Calculated properties

## amorphous SiO2 with 4.1 OH per nm², band of the bend of OH bonded to Si (mixed with the Si-O stretch of OH bonded to Si; the 2nd highest in wavenumber of 3 such; one mode per cell) at the reacting site before the step O-H* + (O)2Hf(NEtMe)2* → (O)3Hf(NEtMe)* + HNEtMe (earlier: Hf(NEtMe)4 binds at O-H and loses NEtMe as HNEtMe, then the grafted group loses NEtMe as HNEtMe to another O-H), 1.5 nm² cell
r²SCAN+rVV10 results
remark: such values missed their lab check in r2SCAN+rVV10; one small patch, and a learned potential made the glass
harmonic wavenumber: 1067 cm-1